First-principles data

Crystal	Space group	Case	Functional	Remark	Result
dissociation of adsorbed ZnCl into adsorbed Zn and Cl on Ni(111)	-	-	harmonic transition-state theory on optB88-vdW//rev-vdW-DF2	the same calculation in rev-vdW-DF2 missed its lab check on barriers	log10 of the forward rate constant in s⁻¹ (200 °C) 10.1; log10 of the forward rate constant in s⁻¹ (300 °C) 10.4; log10 of the forward rate constant in s⁻¹ (400 °C) 10.6; log10 of the backward rate constant in s⁻¹ (300 °C, per site at unit coverages) 9.6
an isolated pair of neutral Be and Si atoms	-	lowest electronic state found, relative to the separate atoms	scalar-relativistic ωB97M-V	not checked against measurements	interaction energy (0.05 Å apart) 11512.6 eV; interaction energy (0.07 Å apart) 7364.5 eV; interaction energy (0.1 Å apart) 4395.7 eV; interaction energy (0.125 Å apart) 3091.8 eV; interaction energy (0.15 Å apart) 2280.8 eV; interaction energy (0.2 Å apart) 1381.3 eV
monoclinic HfO₂	P2₁/c, no. 14	(Va_O + Va_O) complex, lowest formation energy configuration for each q	HSE	its two charges lie on unlike sites or axes; not checked against measurements	transition level above valence band (+1/0) 4.13 eV; pressure coefficient of the transition level's height above the valence band (+1/0) 4 meV/GPa; pressure coefficient of the transition level's depth below the conduction band (+1/0) -4 meV/GPa
rutile TiO₂ with 1 Ti replaced by Mg and 1 oxygen vacancy in a supercell of 8 formula units	-	(101) film strained to lattice-match MoO₂, minimum-energy configuration among those sampled, P1 space group, ideal rutile coordinate system	PBEsol on r2SCAN+rVV10 geometries	not checked against measurements; for one orientation of the dopants	mean Born effective charge of O along a -2.50 e; mean Born effective charge of O along b -2.57 e; mean Born effective charge of O along c -3.10 e
TiSi2	Fddd	Ti vacancy, with a the shortest axis and c the longest	RPBE + dilute-defect thermodynamics with r2SCAN vibrations	the same calculation in r2SCAN missed its lab check on diffusion in compounds	log10 of the equilibrium concentration per lattice site at 400 °C (stoichiometric crystal) -15.6; log10 of the equilibrium concentration per lattice site at 400 °C (0.2 at.% excess Si) -5.6; log10 of the equilibrium concentration per lattice site at 400 °C (0.2 at.% excess Ti) -24.4
hydroxylated α-Al2O3(0001), with 15.3 bridging OH per nm²	-	band of the Al-O stretch of OH bonded to two Al (mixed with the bend of OH bonded to two Al; motion of the slab's own bonds; the higher in wavenumber of 2 such; one mode per cell) at the reacting site after the step O-H* + MoOCl4 → O-MoOCl3* + HCl, 1.4 nm² cell	rev-vdW-DF2	such values missed their lab check in r2SCAN+rVV10; the product may have lower forms; less sure, as it couples to atoms that were held	harmonic wavenumber 711 cm-1
O vacancy near the amorphous Al₂O₃/amorphous InGaZn₄O₇ interface	-	mixed Al/Ga/Zn coordination (1/1/2), 0.2 Å inside a-Al₂O₃ from interface 1	HSE	one site in one model; one charge is only metastable; a nearby site is lower; a lower state of another sort isn't counted; not converged with the cell's size; a lower structure may be missing; this method missed its lab check	transition level above valence band of amorphous InGaZn4O7 (+2/+1) 2.90 eV; transition level below conduction band of amorphous InGaZn4O7 (+2/+1) -0.42 eV; transition level above valence band of amorphous Al2O3 (+2/+1) 2.76 eV; transition level below conduction band of amorphous Al2O3 (+2/+1) 2.68 eV; transition level above valence band of amorphous InGaZn4O7 (+2/0) 2.55 eV; transition level below conduction band of amorphous InGaZn4O7 (+2/0) -0.08 eV
the gas-phase addition MoO2F2 + SiH4 → MoH(O)(SiH3O)F2	-	-	ωB97M-V//ωB97X-D3(BJ)	not checked against measurements	activation enthalpy at 298 K (from separated reactants, singlet path) 72.9 kJ/mol
OH-terminated amorphous TiO₂ (4.1 OH nm⁻²)	-	reaction O-H* + Ru(EtCp)2 → O-Ru(EtCp)* + EtCpH (Ru(EtCp)2 = bis(ethylcyclopentadienyl)ruthenium), 1.46 nm² surface unit cell	r2SCAN+rVV10	not checked against measurements; one patch of a glass that a learned potential made	reaction energy (from the separated reactants to the adsorbed products) -0.29 eV; reaction energy (from the separated reactants to the separated products) 1.11 eV; desorption energy of the gaseous product 1.40 eV
InP (F-43m) with 6.25% of the P atoms replaced by Ge (1.2×10²¹ cm⁻³)	-	periodic impurity array (q = 0), undoped r2SCAN+rVV10 latt. params., w/o SOC	TASK on r2SCAN geometries	not checked against measurements	number of free holes per dopant 1
amorphous SiO₂ with a surface OH density of 4.1 nm⁻²	-	C atom (in C2H8NOSi; bonded to 3 H and N; one of 2 alike) of the adsorbed product of the step O-SiH(NMe2)2* + H2O → O-SiH(NMe2)(OH)* + HNMe2 (earlier: SiH(NMe2)3 binds at O-H and loses NMe2 as HNMe2), coverage = 0.69/nm2	r2SCAN on r2SCAN+rVV10 geometries	one small patch, and a learned potential made the glass; the surface is metastable, as it has a lower form; the product may have lower forms	Bader charge of C (ground state) 0.51 e; Bader charge of C (with the core hole, counting its charge) -0.73 e; adsorbate's gain of Bader electrons with the core hole (which overstates the charge transfer) 0.05
Al(acac)(CH₃)/Mo(110)	-	acac: acetylacetonate	r2SCAN+rVV10//rev-vdW-DF2	the same calculation in rev-vdW-DF2 missed its lab check	formation energy (against Al(s), CH4(g), H2O(g) and H2(g)) 1.51 eV
pristine Co(0001)	-	reaction [C6H5N]H* + Hf(NMe2)4 → [C6H5N]Hf(NMe2)3* + HNMe2 (Hf(NMe2)4 = tetrakis(dimethylamido)hafnium) at a full inhibitor layer of aniline (bound by aniline → C6H6N* + ½ H2; 2.0 per nm²), supercell area 1.47 nm², p_gas = 10 Pa	transition-state theory on r2SCAN+rVV10	not checked against measurements; an unconfirmed saddle; the separated products may be too high; with estimated vibrations	log10 of the net rate per site in s⁻¹, ignoring competing reactions (150 °C) -6.3; log10 of the net rate per site in s⁻¹, ignoring competing reactions (250 °C) -6.1; log10 of the net rate per site in s⁻¹, ignoring competing reactions (350 °C) -6.0
gaseous SnH3	-	name: tin trihydride	binary-encounter-Bethe (BEB) theory on Hartree-Fock orbitals with an ωB97M-V threshold	not checked against measurements	total electron-impact ionization cross section at 10 eV 0.311 Å²; total electron-impact ionization cross section at 12 eV 0.653 Å²; total electron-impact ionization cross section at 15 eV 1.75 Å²; total electron-impact ionization cross section at 20 eV 3.26 Å²; total electron-impact ionization cross section at 30 eV 4.98 Å²; total electron-impact ionization cross section at 50 eV 5.75 Å²
gas-phase reaction Sc(acac)3 → Sc(CH3C(O)CHC(CH2)O)(acac) + Hacac	-	Hacac: acetylacetone (enol), acac: acetylacetonate	r2SCAN+rVV10//ωB97M-V	the same calculation in ωB97M-V missed its lab check on main-group barriers; the saddle lies below the separated products	activation enthalpy at 298 K (one step) 165.9 kJ/mol
organosilicate glass (SiCOH) with CH3/Si = 1/3 (Si₃₀C₁₀O₅₅H₃₀ model)	-	reaction Si-O + HCl → Si-Cl + H-O of one molecule with one Si-O bond, single representative site in the absence of the molecule, bond length 1.62 Å, bond angle 137° at O, nearest neighbors 4 O for the attacked Si and 2 Si for the leaving O	r2SCAN+rVV10	the glass is a bond-switching model	Bader charge of the attacked Si 3.27 e; Bader charge of the leaving O -1.63 e
amorphous InGaZnO₄ cooled from the melt at 270 K/ps	-	Zn atom (bonded to 5 O at 1.88 to 2.24 Å), no defects, quench #1	LAK on r2SCAN geometries	such values missed their lab check; a learned potential made the glass	quadrupole coupling C_Q of ⁶⁷Zn -23.5 MHz
4H-SiC	-	Niᵢ center, 4H polytype, charge +1, spin 1/2, about Cs symmetry, nucleus: Si with 4 C at 1.85 to 2.06 Å and 1 Ni at 2.22 Å, 2.22 Å from the atom with the most spin, mean of 2 alike	r2SCAN on HSE06 geometries	the isotropic part lacks core polarization	isotropic ²⁹Si hyperfine coupling a 15.1 MHz; axial ²⁹Si hyperfine coupling b (A∥ = a + 2b) -1.33 MHz
gas-phase ion-pair formation e⁻ + As(NMe2)3 → As(NMe2)2⁺ + NMe2⁻ + e⁻	-	-	B2GP-PLYP-D3(BJ)//ωB97X-D3(BJ)	not checked against measurements	thermochemical threshold energy at 0 K 7.71 eV
beta-Ga2O3	C2/m	Re on Ga's site, on the 4i site with 6 O neighbours at a mean 2.00 Å	r²SCAN	the spin is unsure	unpaired electrons (charge +4) 0.0; unpaired electrons (charge +3) 1; unpaired electrons (charge +2) 2; unpaired electrons (charge +1) 3; local moment on the Re atom (charge +3, in its PAW sphere) 0.84 μB; local moment on the Re atom (charge +2, in its PAW sphere) 1.66 μB
dissociative electron capture by gaseous Ru(CO)(N₂) to form the Ru(CO)⁻ anion and neutral N₂	-	-	r2SCAN-D4//ωB97X-D3(BJ)	not checked against measurements	thermochemical threshold energy at 0 K -0.11 eV
CCC* → C2* + C* on Si-terminated PtSi(011) (b < a < c setting)	-	-	r2SCAN+rVV10//rev-vdW-DF2	not checked against measurements; the surface itself rearranges	reaction energy (each species adsorbed separately) 1.76 eV
wurtzite GaN with 16.7% Gd on the cation sublattice	-	(0001) monodomain film, in-plane biaxial strain -3%, a single quasi-random Ga₄₀Gd₈N₄₈ configuration	r2SCAN+rVV10	not checked against measurements	piezoelectric constant e33 0.55 C/m²; piezoelectric constant e31 -0.70 C/m²; piezoelectric constant e15 -0.58 C/m²; piezoelectric constant e31,f of a clamped film -0.90 C/m²
gas-phase reaction NbCl2 → NbCl + Cl	-	-	r2SCAN-D4//PBE0-D3(BJ)	not checked against measurements	bond dissociation enthalpy at 298 K 487.6 kJ/mol